Calculated properties

Calculations on an O atom (bonded to 2 In, 1 Ga and 1 Zn; 3.04 Å from the defect) at an O vacancy holding one H (charge -1; as H on metal; the missing O was bonded to 1 In and 3 Ga; nearest metals Ga at 2.0 Å, Ga at 2.2 Å, Ga at 2.5 Å, In at 2.5 Å and In at 2.9 Å) in amorphous form of InGaZnO4 with LAK on r2SCAN geometries (remark: such values missed their lab check; a learned potential made the glass; metals trap two of the electrons, and in HSE06 such forms are almost never as stable as charge +1) yield a quadrupole coupling C_Q of ¹⁷O of 3.45 MHz.